{"compound": "carbon", "space_group": "Fd-3m, No. 227", "system": "(O_C + Mg_C) complex, charge +1, spin 3/2, about Cs symmetry, nucleus: C with 4 C at 1.52 to 1.55 Å, 5.38 Å from the atom with the most spin, mean of 2 alike", "method": "r2SCAN on HSE06 geometries", "remark": "the ground state is unsure; in a test radical the isotropic part was over 25% off the all-electron value", "carbon-13 contact hyperfine coupling [MHz]": 10.3, "b(¹³C) (where A∥ = a + 2b) [MHz]": 1.85}
{"compound": "4H-carborundum", "system": "(Mg_Si + B_Si) complex, 4H polytype, charge +1, spin 1, on the quasi-cubic site of Si and the quasi-cubic site of Si, about C1 symmetry, nucleus: C with 3 Si at 1.85 to 1.87 Å and 1 Mg at 2.21 Å, 3.36 Å from the atom with the most spin", "method": "r2SCAN on HSE06 geometries", "remark": "in a test radical the isotropic part was over 25% off the all-electron value", "carbon-13 contact hyperfine coupling [MHz]": 30.0, "b(¹³C) (where A∥ = a + 2b) [MHz]": 15.7}
{"compound": "α-aluminium oxide", "space_group": "R-3c, No. 167", "system": "(Ga_Al + C_O) complex, charge +1, spin 1/2, about C1 symmetry, nucleus: C with 1 O at 1.52 Å, 2 Al at 1.94 to 2.04 Å and 1 Ga at 2.01 Å, part of the defect and with the most spin", "method": "PBEsol on HSE06 geometries", "remark": "this charge is never the stable one", "carbon-13 contact hyperfine coupling [MHz]": 51.9, "b(¹³C) (where A∥ = a + 2b) [MHz]": 62.4, "Voronoi spin population of the atom [electrons]": 0.611}
{"compound": "boron nitride", "space_group": "F-43m, No. 216", "system": "(Va_B + C_B) complex, charge 0, spin 1, about Cs symmetry, nucleus: C with 4 N at 1.40 to 1.53 Å, part of the defect, 4.04 Å from the atom with the most spin", "method": "PBEsol on HSE06 geometries", "carbon-13 contact hyperfine coupling [MHz]": -0.30, "b(¹³C) (where A∥ = a + 2b) [MHz]": 0.36, "Voronoi spin population of the atom [electrons]": 0.000}